Computed values

Formula, Case, Functional, Remark, Result
clean AlN(000-1)-(2×2) with Al adatoms, "neutral P atom on N's site, 1.00 nm² cell", HSE06-D3(BJ)//r2SCAN+rVV10, r2SCAN+rVV10 missed its lab check, "E_seg (atomic layer 5 → adatom-bearing site in layer 1, negative = favorable) -2.55 eV; ΔE_seg, 5th atomic layer → threefold outermost-layer site (< 0 if favourable) -1.83 eV; ΔE_seg from the 5th to the 3rd atomic layer (negative favours segregation) -1.56 eV"
clean AlN(0001)-(2×2) with Al adatoms, "neutral Sc atom on Al's site, 1.00 nm² cell", ωB97M-V//r2SCAN+rVV10, r2SCAN+rVV10 missed its lab check; its electronic state is in doubt, "E_seg (atomic layer 5 → adatom-bearing site in layer 1, negative = favorable) -0.37 eV"
clean GaN(000-1)-2×2 with Ga adatoms, "neutral S atom on N's site, 1.05 nm² cell", RPBE//r2SCAN+rVV10, "r2SCAN+rVV10 missed its lab check; the polar slab has an unscreened field; the reference has a trapped carrier, so it depends on that one's depth", "E_seg (atomic layer 5 → adatom-bearing site in layer 1, negative = favorable) -1.60 eV; ΔE_seg, 5th atomic layer → threefold outermost-layer site (< 0 if favourable) -1.66 eV; ΔE_seg from the 5th to the 3rd atomic layer (negative favours segregation) -1.13 eV"